Relaxed structures from a DFT study of these cases:
- solid BNH3F3; molecular crystal
- gaseous BNH3F3

They can include metastable forms, forms that only their symmetry keeps from distorting, and reference structures, such as a clean host or a free molecule. Many lattices were held, and may come from another functional.

The crystal (BNH3F3), relaxed in rev-vdW-DF2 with the lattice free:
{"group": "Pbca", "cell": {"a": 7.918, "b": 9.224, "c": 7.964}, "sites": [["B", "8c", 0.1019, 0.1674, 0.1599], ["F", "8c", 0.0521, 0.6762, 0.4295], ["F", "8c", 0.078, 0.0855, 0.3081], ["F", "8c", 0.1627, 0.1932, 0.6991], ["H", "8c", 0.146, 0.5854, 0.0977], ["H", "8c", 0.1997, 0.5184, 0.5223], ["H", "8c", 0.2449, 0.1381, 0.9299], ["N", "8c", 0.2346, 0.0876, 0.0452]]}

A free molecule (1 B, 3 F, 3 H and 1 N atoms), relaxed in rev-vdW-DF2:
8
pbc="F F F"
H 1.238 0.4 0.801
H 1.131 0.574 -0.852
H 1.186 -0.947 -0.177
F -1.257 -0.556 -1.149
F -1.107 -0.799 1.16
F -1.183 1.327 0.217
B -0.841 -0.006 0.054
N 0.832 0.006 -0.053
